Computed values

At the optB88-vdW//rev-vdW-DF2 level, the (110) surface of IrSi (Pnma) (outer planes as cut: Si/Ir2/Si/Si at depths of 0.0/0.5/1.0/1.4 Å, axes: 5.6 × 3.3 × 6.3 Å) (remark: not checked against measurements) shows a surface energy γ of 2.14 J m⁻².

At the RPBE on r2SCAN+rVV10 geometries level, Pd adatom on free-standing graphene with a divacancy having 4 edge C atoms substituted by O (remark: the same calculation in r2SCAN+rVV10 missed its lab check) shows an Eb at the lowest-energy site, relative to the free atom (positive = bound) of 0.92 eV, an energy of the transition state for crossing the sheet, with the free atom as zero of 1.18 eV, an energy at the most stable site relative to an adatom on the pristine sheet of -0.27 eV and a ΔETS for passing through the sheet (ref. adatom on pristine sheet) of 1.83 eV.

At the ωB97X-D3(BJ) level, WOF4 + Al(CH3)3 → WO(CH3)F3 + Al(CH3)2F (gas-phase ligand exchange) shows a d(W–C) of the new bond in the first product of 2.11 Å, a Mayer bond order of the new W-C bond in the first product of 1.05, a charge on W in the first product from Hirshfeld population analysis of 0.92 e, a r_Al–F (new bond in product 2) of 1.67 Å, an Al–F Mayer bond order in the second product (new bond) of 1.06 and a Hirshfeld charge of the aluminum atom in the second product of 0.65 e.

At the rev-vdW-DF2 level, NH adsorbed on TiN(111), with a full layer of NH in the places of the next N (non-dissociative adsorption, θ = 1.08 nm⁻²) (remark: an idealized termination; a bond of the surface opens) shows a shortest bond from adsorbate N to surface Ti of 1.72 Å.

At the rev-vdW-DF2 level, the sublimation 1/2 Ga2(NHtBu)2H4(s) → GaC4H12N(g) (molecular crystal, space group Pccn, 4 formula units per primitive cell) (remark: this method missed its lab check on differences between like compounds; this functional's sublimation energies depend on the pseudopotentials) shows an electronic sublimation energy (no vibrational corrections) of 138.1 kJ mol⁻¹ and a ΔH_sub(298 K) estimated as ΔE_static − 2RT of 133.2 kJ mol⁻¹.

At the r2SCAN+rVV10 level, Al0.67Sc0.33N, layered hexagonal, buckling suppressed by constraint, In dopant on 4.17% of cation sites (cell and ions relaxed to zero stress, single Al30Sc16In2N48 SQS cell) shows a unit-cell volume per cation site of 22.20 Å3 and a lattice parameter ratio c/a of 1.253.

According to r2SCAN+rVV10, the band of the antisymmetric Mo-F stretch of F bonded to Mo (mixed with the motion of the slab's own bonds; wag of NH2 bonded to Si; one mode per cell) at the reacting site after the step N-H* + MoF6 → N-MoF5* + HF on (0001) surface of β-Si3N4 bearing 6.0 NH2 and 6.0 NH per square nanometer (1.5 nm² per periodic cell) (remark: the product may have lower forms) has a d_avg of the bonds involved in the stretching mode of 1.899 Å and an interatomic force constant along the bond axis, from the Cartesian Hessian of 16.8 eV/Å².

According to r²SCAN, O-site S in B-Nb2O5 (site 8f (2 × Nb, mean bond length 1.94 Å)) has a dNN(S–O) at q = +6 of 1.48 Å, a displacement of S from the lattice site in charge state +6 of 1.63 Å, a dNN(S–O) at q = +4 of 1.56 Å, a displacement of S from the lattice site in charge state +4 of 1.54 Å, a dNN(S–Nb) at q = 0 of 2.19 Å and a displacement of S from the lattice site in charge state 0 of 0.42 Å.

At the LAK level, CsCl-type IrGa (structure optimized with r2SCAN) shows a product of bulk resistivity and electron mean free path, ρ₀λ, for constant mean free path of 19.3 ×10⁻¹⁶ Ω m².

At the HSE06 on r2SCAN+rVV10 geometries level, vacancy-compensated Y-doped Hf0.5Zr0.5O2 (monoclinic, P21/c) with 6.25% Y on cation sites and 1.56% vacancies on O sites (film constrained in plane to the (001) net of the polar phase, biaxially strained by -2%, own lowest-energy orientation, alloy modeled by one Hf15Zr15Y2O63 SQS) (remark: not checked against measurements) shows a highest occupied state relative to that of the polar Pca2_1 film (anion alignment) of -0.10 eV and a conduction-band-minimum shift from the polar Pca21 film's value, anion-aligned of 0.26 eV.

At the a collision-limit estimate on PBE0-D3(BJ) level, the gas-phase reaction SnH3(OEt) → SnH3 + OEt (remark: not checked against measurements) shows a log10 of the upper-bound first-order rate constant (s⁻¹) in the high-pressure limit at 200 °C of -14.4, a log10 of the upper-bound first-order rate constant (s⁻¹) in the high-pressure limit at 300 °C of -8.6 and a log10 of the upper-bound first-order rate constant (s⁻¹) in the high-pressure limit at 400 °C of -4.5.

At the HISS level, the AsGaIn≡As• defect near the interface of Al2O3 on As-ended In0.5Ga0.5As(001) (1.4 Å into the In0.5Ga0.5As from interface 2, the lower As-terminated (001) face of In0.5Ga0.5As against Al2O3, total charge 0, reaction: As• + NH3 → As-NH2 + H) (remark: one path at one site in one model; the bonds that change differ from those named; the released atom ends up bonded, not free; the products have a lower arrangement; not checked against measurements) shows a back-reaction barrier, Eb,rev of 0.49 eV and an energy of reaction (final minus initial state) of 0.51 eV.

At the r2SCAN+rVV10 level, acetic acid adsorbed on α-cristobalite SiO2(101) with 4.9 Si-CH3 per nm² (non-dissociative adsorption, θ = 0.61 nm⁻²) shows a shortest hydrogen-to-acceptor distance, O-H···O, with the H from the adsorbate of 1.80 Å, a largest Δr(O–H) upon adsorption of 0.016 Å, a largest Δr(C–O) upon adsorption of -0.014 Å and a largest Δr(C–H) upon adsorption of 0.007 Å.

At the HSE06 level, F on O's site in amorphous In-Ga-Zn oxide (In:Ga:Zn = 1:2:1) (at an O site originally bonded to Ga at 1.86 Å, In at 2.06 Å, In at 2.16 Å, Fermi level at the conduction band minimum, against ½F2 and ½O2) (remark: a learned potential made the glass; not checked against measurements; one site in one model; may include the glass's own relaxation) shows a defect formation energy, q = +1 of -0.52 eV.

According to r2SCAN + dilute-defect thermodynamics, HfAl (Cmcm) (0.2 at.% excess Hf) (remark: this method missed its lab check on diffusion in compounds; a lower path may exist) has a total effective activation energy Qc for diffusion parallel to the c axis by the Al antisite/vacancy defect pair at 300 °C, sum of formation and migration terms of 7.94 eV and an effective Ea of diffusion by the divacancy mechanism at 300 °C, c direction, sum of formation and migration energies of 5.65 eV.

At the LAK + Boltzmann transport with a constant mean free path level, La3MgBi5 (P6_3/mcm, hexagonal) (structure optimized with r2SCAN) (remark: the same calculation in r2SCAN missed its lab check; without dispersion, so weakly bound layers or chains may lie too far apart) shows an apparent carrier conc. n_Hall at 295 K (from magnitude of avg. RH) of 2.24 ×10²² cm⁻³ and a Hall mobility μH at 295 K per nanometer of mean free path of 0.914 cm2/V·s.

At the r2SCAN+rVV10 level, the reaction Si-F + H2 → Si-H + HF of one molecule with one Si-F bond in fluorosilicate glass (SiOF) with 7 atomic percent fluorine (model composition Si36F8O68) (at one 1.59 Å bond picked as typical, with the attacked Si bonded to 1 F and 3 O, and the leaving F to 1 Si, at the transition state) (remark: the glass is a bond-switching model) shows a Bader charge on the attacked Si atom of 3.21 e, a q_Bader(leaving F) of -0.77 e, a QTAIM charge of the molecule's attacking H atom of -0.48 e and a Bader charge on the transferred H atom of 0.46 e.

At the optB88-vdW//rev-vdW-DF2 level, the reaction TaNBr* → TaN* + Br* on N-terminated ε-TaN(10-11) (remark: the same calculation in rev-vdW-DF2 missed its lab check) shows an activation barrier relative to the adsorbed reactant of 0.30 eV.

At the ωB97M-V//ωB97X-D3(BJ) level, the reaction of MoO2F2 with CH3OH to form MoO2(CH3O)F and HF in the gas phase shows an Eckart tunneling coefficient of the highest-lying transition state at 100 °C of 1.2, an Eckart tunneling coefficient of the highest-lying transition state at 200 °C of 1.1, an Eckart tunneling coefficient of the highest-lying transition state at 300 °C of 1.1 and an Eckart tunneling coefficient of the highest-lying transition state at 400 °C of 1.1.

According to RPBE, Zr-site Mg in Al3Zr (I4/mmm, tetragonal) (tetragonal D0₂₃ phase, Pearson symbol tI16) (remark: not checked against measurements) has an E_f − E_f,min for Mg sites, Al-rich limit bounded by zero native defect formation energy of 0.00 eV, an E_f − E_f,min for Mg sites, Zr-rich limit bounded by zero native defect formation energy of 2.33 eV and a formation energy relative to the most stable Mg site, at the midpoint of the chemical potential range of 0.70 eV.

According to HSE06, a Ga dangling bond (backed by three N) near the interface of SiO2 on the polar faces of GaN (0.7 Å into the GaN from interface 1, the Ga face, (0001), of GaN against SiO2, total charge 0, reaction: Ga• + H2 → Ga-H + H) (remark: one path at one site in one model; the released atom ends up bonded, not free; the reactants have a lower arrangement; not checked against measurements) has an EIS relative to neutral DB + H2(g) of 0.56 eV.

At the transition-state theory on RPBE with r2SCAN+rVV10's prefactor level, a single Rh adatom on bare W-terminated WC(0001) (remark: the same calculation in r2SCAN+rVV10 missed its lab check on barriers) shows a rate constant k_hop(25 °C) per path, easiest direction of 74 s⁻¹, a rate constant k_hop(100 °C) per path, easiest direction of 11000 s⁻¹, a rate constant k_hop(250 °C) per path, easiest direction of 3.2e+06 s⁻¹ and a rate constant k_hop(400 °C) per path, easiest direction of 7.6e+07 s⁻¹.

At the r2SCAN + Boltzmann transport with a constant relaxation time level, Ti6O (P-31c) (r2SCAN structure) (remark: this method missed its lab check on Hall coefficients for a constant mean free path) shows a low-field ordinary Hall constant at 295 K for a field applied along the a direction (positive if hole-like) of 3.58 ×10⁻¹⁰ m³/C, a low-field ordinary Hall coefficient RH at 295 K for B ∥ c of -5.72 ×10⁻¹⁰ m³/C and an orientationally averaged weak-field ordinary Hall coefficient at 295 K of 0.481 ×10⁻¹⁰ m³/C.

According to rev-vdW-DF2, Ru(OH)F4* dissociation into RuF4* and OH* on Ru(0001) (remark: this method puts whole depositions too far uphill) has a ΔE_rxn (species adsorbed separately) of -0.18 eV.